Calculated properties

PBE run on titanium palladium silicide TiPdSi₂ (space group P2₁/m), (010) facet, 5.3 Å thin film finished: electronic DOS in a window of about ±0.2 eV centered on the Fermi energy = 0.645 states/eV per atom